{"compound": "In4Ni", "space_group": "Im-3m", "method": "r2SCAN", "minimum Ni–In interatomic distance [Å]": 2.65}
{"compound": "Sr11Ba", "space_group": "P4/mmm", "method": "r2SCAN", "closest Sr–Sr contact distance [Å]": 4.32, "minimum Ba–Sr interatomic distance [Å]": 4.35}
{"compound": "Bi3TeBr7", "space_group": "P3m1", "method": "HSE06", "calculated band-gap energy [eV]": 2.73}
{"compound": "KSrMoCl6", "space_group": "P-31c", "method": "r²SCAN+U+rVV10", "calculated minimum vertical gap between the valence and conduction bands [eV]": 3.92}
{"compound": "Ba2YS3", "space_group": "C2/m", "method": "r²SCAN+rVV10", "real permittivity ε′ at 633 nm": 1.6, "dielectric loss factor ε″ at 633 nm wavelength": 0.37}
{"compound": "CoLaSi3", "space_group": "I4mm", "method": "r2SCAN", "bulk modulus K [GPa]": 120}
{"compound": "ZnPt2Y4", "space_group": "R-3m", "method": "r2SCAN", "density of states at the Fermi level [per eV per atom]": 0.54}
{"compound": "Rh6WMg5", "space_group": "Immm", "method": "r2SCAN", "bulk modulus K [GPa]": 145}
{"compound": "RhFeCr", "space_group": "P-6m2", "method": "r2SCAN", "minimum Cr–Fe interatomic distance [Å]": 2.39, "closest Rh–Rh contact distance [Å]": 2.62}
{"compound": "ZnRh4Ti3", "space_group": "P4/mmm", "method": "r2SCAN", "per-atom electron population of the occupied Ti(3d) states": 2.8, "occupied Ti 3d band centre relative to E_F [eV]": -3.05, "per-atom electron population of the occupied Rh(4d) states": 8.4, "occupied Rh 4d band centre relative to E_F [eV]": -3.50, "per-atom electron population of the occupied Zn(3d) states": 10, "occupied Zn 3d band centre relative to E_F [eV]": -7.49}
{"compound": "La2GeSb", "space_group": "Cmcm", "method": "r²SCAN+rVV10", "bulk modulus K [GPa]": 59}
{"compound": "ordered BaRhGe0.5Si0.5", "space_group": "P4mm", "method": "r²SCAN+rVV10", "per-atom electron population of the occupied Ba(5p) states": 6.0, "occupied Ba 5p band centre relative to E_F [eV]": -14.12, "per-atom electron population of the occupied Rh(4d) states": 8.4, "occupied Rh 4d band centre relative to E_F [eV]": -3.07, "per-atom electron population of the occupied Ge(4s) states": 1.6, "occupied Ge 4s band centre relative to E_F [eV]": -8.82}